First-principles data

Cs₂NbSbW₂O₁₂ [C2/m] was studied in PET-MAD-S 1.6+D3(BJ) (machine-learned potential) (remark: doubtful: the cell and its end members may not have kept one structure), where its energy of mixing from CsSbWO6 and CsNbWO6 in the Imma structure equals -2.637 meV/atom.